Simulation summary

When electron carriers in B2Ba2MgO6 [R-3m] is calculated with r2SCAN + SOC, the (S²σ/τ)_max at T = 300 K is 14 ×10¹⁰ W/(m K² s), the (S²σ/τ)_max at T = 600 K is 32 ×10¹⁰ W/(m K² s) and the (S²σ/τ)_max at T = 900 K is 64 ×10¹⁰ W/(m K² s).
We ran r2SCAN + SOC on holes in KTl [P63/mmc] (remark: The undoped crystal's own electrons and holes change the coefficient by 10 μV/K or more up to 10²⁰ per cm³ at 300 K, up to 10²⁰ at 600 K and up to 10²⁰ at 900 K, and the second set's often at heavier doping and lower temperature too. Those values, of which some even have their sign reversed, hang on the overlap, and on giving electrons and holes the same relaxation time. r2SCAN can close a real gap. HSE06 gives these bands no gap) and found that its (S²σ/τ)_max at T = 300 K is 12 ×10¹⁰ W/(m K² s), its (S²σ/τ)_max at T = 600 K is 27 ×10¹⁰ W/(m K² s) and its (S²σ/τ)_max at T = 900 K is 48 ×10¹⁰ W/(m K² s).
When electron carriers in CuHfInS4 [Imma] is calculated with HSE06 + SOC, the maximum power factor divided by relaxation time at 300 K with a Seebeck coefficient magnitude of at least 100 μV/K is 2.5 ×10¹⁰ W/(m K² s), the maximum power factor divided by relaxation time at 600 K with a Seebeck coefficient magnitude of at least 100 μV/K is 8.5 ×10¹⁰ W/(m K² s) and the maximum power factor divided by relaxation time at 900 K with a Seebeck coefficient magnitude of at least 100 μV/K is 20 ×10¹⁰ W/(m K² s).
When electrons in TiP2 [Pnma] is calculated with r2SCAN + SOC (remark: The undoped crystal's own electrons and holes change the coefficient by 10 μV/K or more up to 10²¹ per cm³ at 300 K, up to 10²¹ at 600 K and up to 10²¹ at 900 K, and the second set's often at heavier doping and lower temperature too. Those values hang on the overlap, and on giving electrons and holes the same relaxation time. r2SCAN can close a real gap. HSE06 gives these bands no gap), the (S²σ/τ)_max at T = 300 K is 7.6 ×10¹⁰ W/(m K² s), the (S²σ/τ)_max at T = 600 K is 13 ×10¹⁰ W/(m K² s) and the (S²σ/τ)_max at T = 900 K is 17 ×10¹⁰ W/(m K² s).
We ran HSE06 + SOC on electron carriers in La2MgO4 [Cmce] and found that its (S²σ/τ)_max at T = 300 K is 4.6 ×10¹⁰ W/(m K² s), its (S²σ/τ)_max at T = 600 K is 12 ×10¹⁰ W/(m K² s) and its (S²σ/τ)_max at T = 900 K is 22 ×10¹⁰ W/(m K² s).
We ran r2SCAN + SOC on holes in Ca4SrTe5 [I4/mmm] and found that its (S²σ/τ)_max at T = 300 K is 5.0 ×10¹⁰ W/(m K² s), its (S²σ/τ)_max at T = 600 K is 12 ×10¹⁰ W/(m K² s) and its (S²σ/τ)_max at T = 900 K is 20 ×10¹⁰ W/(m K² s).
We ran HSE06 + SOC on holes in CdSe8Zn7 [F-43m] and found that its (S²σ/τ)_max at T = 300 K is 7.1 ×10¹⁰ W/(m K² s), its (S²σ/τ)_max at T = 600 K is 23 ×10¹⁰ W/(m K² s) and its (S²σ/τ)_max at T = 900 K is 41 ×10¹⁰ W/(m K² s).
When electron carriers in GeO4Sn [Cmmm] is calculated with HSE06 + SOC, the (S²σ/τ)_max at T = 300 K is 2.0 ×10¹⁰ W/(m K² s), the (S²σ/τ)_max at T = 600 K is 5.6 ×10¹⁰ W/(m K² s) and the (S²σ/τ)_max at T = 900 K is 10 ×10¹⁰ W/(m K² s).